Simulation summary

crystal	space group	system	method	remark	result
pre-reactive complex for gas-phase ligand exchange between Ni(CH2CHCH2)2 and AlCl3 to form Ni(CH2CHCH2)Cl and Al(CH2CHCH2)Cl2	-	total electron spin 0	PBE0-D3(BJ)//ωB97X-D3(BJ)	not checked against measurements	enthalpy at 298 K relative to the separated reactants -75.2 kJ/mol
gas-phase dissociation Hthd⁺ → (CH3)2CC(OH)CHC(O)C(CH3)3 + CH3⁺	-	parent molecule: 2,2,6,6-tetramethyl-3,5-heptanedione (enol)	ωB97M-V//ωB97X-D3(BJ)	not checked against measurements	dissociation energy at 0 K 4.59 eV
a-GaZnO (Ga:Zn = 1:1)	-	interstitial H (charge 0; as H on metal; nearest metals Zn at 1.8 Å, Zn at 1.9 Å, Zn at 3.0 Å, Ga at 3.2 Å and Zn at 3.3 Å)	LAK on r²SCAN geometries	not checked against measurements; a learned potential made the glass; the structure isn't a minimum in HSE06; this form is never the stable one in HSE06	standard deviation of the whole ESR pattern from In, Ga and H hyperfine splittings 12.8 mT; standard deviation of the whole ESR pattern from In, Ga and H hyperfine splittings (without the nucleus that adds most) 1.5 mT; participation ratio of the spin (as a share of a cell of about 160 atoms) 0.054
clean GaN(10-10)	-	neutral B atom on Ga's site, 1.32 nm² cell	r²SCAN+rVV10	this method missed its lab check	segregation energy from the sixth atomic layer to the top atomic layer (negative if favourable) -1.85 eV; segregation energy from the sixth atomic layer to the second atomic layer (negative if favourable) -0.57 eV; segregation energy from the sixth atomic layer to the third atomic layer (negative if favourable) -0.07 eV; segregation energy from the sixth atomic layer to the fourth atomic layer (negative if favourable) -0.09 eV
*CHCHCH → *C2H2 + *CH on the Si-terminated (111) facet of CoSi2	-	-	RPBE//rev-vdW-DF2	not checked against measurements	reaction energy (each species adsorbed separately) 0.85 eV
model SiOCH: methylated a-SiO2, 2.8 Si-CH3 nm⁻², 1.4 OH nm⁻²	-	reaction FC6H4NH2 → C6H5FN* + H* (by N-H scission, opening one of the surface's Si-O bonds), 1.45 nm² slab cell, gas phase at 10 Pa	transition-state theory on optB88-vdW//r²SCAN+rVV10	r2SCAN+rVV10 missed its lab check on sticking probabilities; one patch of a glass that a learned potential made; the product can fall back, so it assumes a further step that takes 1 s; the slab may have a lower form	log10 of the net rate per site in s⁻¹, ignoring competing reactions (150 °C) -8.3; log10 of the net rate per site in s⁻¹, ignoring competing reactions (250 °C) -9.3; log10 of the net rate per site in s⁻¹, ignoring competing reactions (350 °C) -10.0; log10 of the net rate per site in s⁻¹, ignoring competing reactions (450 °C) -10.5
CsCl-type NiAl(110) + 1 adsorbed O atom per cell	-	surface unit cell of area 93 Å²	PBEsol + Boltzmann transport	the same calculation in r2SCAN missed its lab check on pure metals	diffuseness 1 - p of electron scattering (share of drift momentum lost, 0 if specular) 0.495; added resistivity times thickness per surface of a thick film (averaged over current directions) 6.81 μΩ cm nm; added resistivity times thickness per surface of a thick film (current along [001]) 5.21 μΩ cm nm; added resistivity times thickness per surface of a thick film (current along [1-10]) 8.42 μΩ cm nm; diffuse-scattering cross-section per defect 28.1 Å²; rise in resistivity times thickness over the clean surface's, scaled to one defect per nm² 3.87 μΩ cm nm
wurtzite GaN co-doped with Ca (4.17% of cation sites) and Hf (4.17% of cation sites)	-	cell relaxed to zero stress, single Ga44Ca2Hf2N48 SQS, lowest-energy polarization inversion path found with no imposed uniformity, 48 f.u.	r²SCAN	not checked against measurements	switching barrier 102.0 meV per formula unit
Ta grown pseudomorphically on Ti(0001)	-	-	r²SCAN+rVV10	-	lower principal misfit strain (positive if stretched) (against its own bcc (110)) -11.1 %; higher principal misfit strain (positive if stretched) (against its own bcc (110)) 8.9 %; biaxial misfit strain (positive if stretched) (against fcc (111) at the same volume per atom) -0.2 %
bare (110) face of tungsten	-	inhibitor layer of methanesulfonic acid (bound by MeSO3H → CH3SO3* + ½ H2), surface cell area 1.48 nm², 0.7 molecules nm⁻²	r²SCAN+rVV10	-	fraction of the surface covered by the molecules' van der Waals spheres 0.14; diameter of the widest opening 9.7 Å; mean height of the molecules' top atoms above the surface 4.8 Å
OSG (SiCOH) with two methyl groups per three Si atoms (modeled as Si27C18O45H54)	-	one H2 molecule, at the transition state in the bottleneck of one cell, centered 1.9 Å from the nearest atom of the unperturbed glass, shortest contact H···H 2.34 Å	r²SCAN+rVV10	the glass is a bond-switching model	harmonic wavenumber of the guest with the glass held still (highest mode) 4380 cm-1; harmonic wavenumber of the guest with the glass held still (2nd highest mode) 370 cm-1; harmonic wavenumber of the guest with the glass held still (3rd highest mode) 270 cm-1; harmonic wavenumber of the guest with the glass held still (4th highest mode) 240 cm-1; harmonic wavenumber of the guest with the glass held still (5th highest mode) 220 cm-1
gaseous RuH2(CO)2	-	name: dicarbonyldihydridoruthenium	binary-encounter-Bethe (BEB) theory on Hartree-Fock orbitals with an ωB97M-V threshold	not checked against measurements; Hartree-Fock's electronic state may differ from DFT's	total electron-impact ionization cross section at 70 eV 11.5 Å²; total electron-impact ionization cross section at 100 eV 11.5 Å²; total electron-impact ionization cross section at 200 eV 9.66 Å²; total electron-impact ionization cross section at 500 eV 5.93 Å²; total electron-impact ionization cross section at 1000 eV 3.67 Å²
MoSi2 (molybdenum disilicide)	I4/mmm, no. 139	unsupported 0.59-nm-thick nanosheet with (101) faces, made, atomic layers: 6, termination: Si on Mo (both surfaces), as-cut outer layer spacing: 0.99 Å, adsorbate: H (ordered, top surface), coverage: 7.4 atoms/nm²	r²SCAN	-	relaxed interlayer spacing (layers 1 and 2 from the top) 0.770 Å; relaxed interlayer spacing (layers 2 and 3 from the top) 1.013 Å; relaxed interlayer spacing (layers 3 and 4 from the top) 0.977 Å
bare Pnma-NiSi(010) (shortest cell edge along b)	-	S atom (bonded to H and C, and to Ni of the surface) of intact adsorbed EtSH, adsorbate coverage of 0.89 per nm²	PBEsol ΔSCF on r²SCAN+rVV10 geometries	its lab check passed, but had no case like this; the thin slab distorts; the surface is metastable, as it has a lower form; at best metastable, as a reacted form is lower	core-level S 2p3/2 binding energy (from the Fermi level, calibrated to one measured line) 163.71 eV
Si–Si bond cleavage by water in the Si cluster model SiH2(OH)-SiF3 in the aqueous phase	-	associative reaction in pure water with 3 more waters included explicitly	ωB97M-V/SMD//B3LYP-D4	this method missed its lab check; in ωB97M-V/SMD it lies below a neighboring minimum, so is no barrier from that side; the vibrations don't confirm a saddle	Gibbs energy of the first transition state relative to the separated reactants (Si-O forms, 25 °C) 22.3 kJ/mol
zinc-doped wurtzite BeO (8.33% of cation sites)	-	no applied stress, one SQS realization with cell contents Be44Zn4O48, uniformly poled (one domain)	HSE06	not checked against measurements	piezoelectric constant e33 0.36 C/m²; piezoelectric constant e31 -0.21 C/m²; piezoelectric constant e15 -0.07 C/m²; piezoelectric constant e31,f of a clamped film -0.29 C/m²
the reaction CH* → C* + H* on Si-terminated MnP-type RhSi(011) (axes b < a < c)	-	-	RPBE//rev-vdW-DF2	-	activation barrier from the adsorbed reactant 1.49 eV
MgO (magnesium oxide)	-	Na–vacancy defect pair (NaMg–VMg), ground-state configuration in each charge state	r²SCAN	the supercell may bias an open shell's anisotropy; not checked against measurements	slope of the formation energy with tensile biaxial strain in the (001) plane (charge +1, Fermi level at the valence band top, minimum over orientations) -89 meV/%; slope of the formation energy with tensile biaxial strain in the (001) plane (charge +1, Fermi level at the valence band top, maximum over orientations) -86 meV/%; slope of the formation energy with tensile strain under uniaxial stress along [110] (charge +1, Fermi level at the valence band top, minimum over orientations) -54 meV/%; slope of the formation energy with tensile strain under uniaxial stress along [110] (charge +1, Fermi level at the valence band top, maximum over orientations) -28 meV/%
adsorbate-free Ru (0001) facet	-	N atom (in C2H6N; bonded to 2 C, and to 2 Ru of the surface) of reacted Ta(NMe2)5 (split into C8H24N4Ta (on Ru) and C2H6N (on Ru)), adsorbate coverage of 0.99 per nm²	PBEsol ΔSCF on r²SCAN+rVV10 geometries	its lab check passed, but had no case like this; other products may be lower	core-level N 1s binding energy (from the Fermi level, calibrated to one measured line) 398.76 eV
a-InZnO (In:Zn = 5:1)	-	O atom (bonded to 3 In and 1 Zn at 2.01 to 2.27 Å), no defects, quench #1	r²SCAN with semicore states	such values missed their lab check; a learned potential made the glass	quadrupole coupling C_Q of ¹⁷O -2.53 MHz
gas-phase silyl group transfer between AlF3 and SiHCl3 producing Al(SiCl3)F2 and HF	-	-	transition-state theory with Eckart tunneling on r²SCAN-D4//ωB97X-D3(BJ)	not checked against measurements	log10 of the rate constant in cm³ molecule⁻¹ s⁻¹ (100 °C, high-pressure limit) -35.6; log10 of the rate constant in cm³ molecule⁻¹ s⁻¹ (200 °C, high-pressure limit) -31.0; log10 of the rate constant in cm³ molecule⁻¹ s⁻¹ (300 °C, high-pressure limit) -28.0; log10 of the rate constant in cm³ molecule⁻¹ s⁻¹ (400 °C, high-pressure limit) -25.9
the gas-phase dissociative electron attachment e⁻ + SiF2(NH2) → SiF(NH2) + F⁻	-	-	ωB97M-V//ωB97X-D3(BJ)	not checked against measurements	thermochemical threshold energy at 0 K 1.01 eV
Li2AuBi	F-43m	r2SCAN structure	r²SCAN + Boltzmann transport with a constant mean free path	this method missed its lab check; the lattice has imaginary phonons at 295 K in one or more functionals; the bands' parts of the mean Hall coefficient nearly cancel, so unequal scattering could change even its sign	apparent carrier density from the size of the mean Hall coefficient at 295 K 0.788 ×10²² cm⁻³; Hall mobility at 295 K per nm of mean free path 2.03 cm²/(V s)
TaCl4(ads) on nitrogen-terminated ε-TaN(10-11)	-	-	rev-vdW-DF2	this method missed its lab check on binding energies	harmonic free energy of adsorption at 10 Pa (200 °C) -3.67 eV; harmonic free energy of adsorption at 10 Pa (300 °C) -3.37 eV; harmonic free energy of adsorption at 10 Pa (400 °C) -3.08 eV